Computed values

According to SevenNet-0 (machine-learned potential), Pd2Co5NiGe4 in Fmm2 has a cell volume per atom of 13 Å³ per atom.

According to PET-OMat-S (machine-learned potential), Hf1 Ni6 Sb1 in P4/mmm (remark: without LO-TO splitting) has a highest phonon wavenumber at q = 0 (without LO–TO splitting) of 237 cm⁻¹.